Simulation summary

formula	case	theory	remark	integrated IR absorption intensity per cell, polarised along the surface normal [km/mol]
(101)-oriented alpha-cristobalite SiO2 with 4.9 Q3 Si-OH surface sites per nm²	band of the Si-O stretch of OH bonded to Si (2 modes per cell) at the reacting site after the step O-HfCl3* + NH3 → O-HfCl2(NH2)* + HCl (earlier: HfCl4 binds at O-H and loses Cl as HCl), cell area 1.6 nm²	PBEsol	not checked against measurements; another conformer than in r2SCAN+rVV10; the product may have lower forms	36